Calculations on the Ru monomer on a monolayer of Zn strained pseudomorphically to Cu(100) with transition-state theory on RPBE (remark: not checked against measurements; the adatom is metastable, as it's lower once it enters or rearranges the surface; the adatom is partly embedded, or the surface buckles under it; functionals disagree on its spin; the added element's arrangement is assumed; the prefactor is assumed, and may be tenfold off) yield a site-to-site jump frequency per path along the easiest direction at 25 °C of 76000 s⁻¹, a site-to-site jump frequency per path along the easiest direction at 100 °C of 3.7e+06 s⁻¹, a site-to-site jump frequency per path along the easiest direction at 250 °C of 3.4e+08 s⁻¹ and a site-to-site jump frequency per path along the easiest direction at 400 °C of 4.4e+09 s⁻¹.